Formula & Symmetry & Case & Theory & Remark & Result \\
\hline
diamond cubic Si & Fd-3m & Au on Si's site next to interstitial F, charge -1, C1 but nearly Cs symmetry & HSE06 at r2SCAN's lattice & - & defect bond length d_F-Si from a single-k-point calculation in the 64-site supercell 1.624 Å \\
low quartz (SiO2) & - & complex formed by a substitutional F impurity at the O site and a substitutional F impurity at the O site (F_O–F_O), q = 0, point group C1 & RPBE at r2SCAN's lattice & the structure may be metastable in r2SCAN & smallest bond length r(F–Si) at the defect centre 1.591 Å; 2nd shortest d(F–Si) at the defect 1.616 Å \\